Computed values

r2SCAN gives MnFeCoGa (space group Pmm2) ((2+2) SL) a density of states within about 0.4 eV of the Fermi level of 0.672 states/eV per atom, a spin polarisation near the Fermi level of -44.75 % and a largest spin moment on one atom of 3.601 μB.
r2SCAN gives Sr₄CdInSi₂ (space group Pmm2) ((1+1) SL) a density of states within about 0.4 eV of the Fermi level of 0.541 states/eV per atom.
LDA predicts that Pt₆AgAu (space group P4/mmm) ((1+1) SL) has a density of states within about 0.4 eV of the Fermi level of 1.009 states/eV per atom.
rSCAN predicts that PbSiGe₆C₂ (space group Imm2) ((1+1) SL) (remark: doubtful) has a density of states within about 0.4 eV of the Fermi level of 0.231 states/eV per atom.
r2SCAN gives Pt₂AgIn (space group P4/mmm) a density of states within about 0.4 eV of the Fermi level of 0.262 states/eV per atom.
r2SCAN+rVV10 predicts that Fe₂Pt₃Ni (space group P4/mmm) has a density of states within about 0.4 eV of the Fermi level of 0.808 states/eV per atom, a spin polarisation near the Fermi level of -60.77 % and a largest spin moment on one atom of 3.284 μB.
HSE06 predicts that CoSiGe (space group P4/mbm) ((1+1) SL) has a density of states within about 0.4 eV of the Fermi level of 0.250 states/eV per atom.
HSE06 gives IrPtSi₂ (space group Pmc2₁) ((1+1) SL) a density of states within about 0.4 eV of the Fermi level of 0.111 states/eV per atom.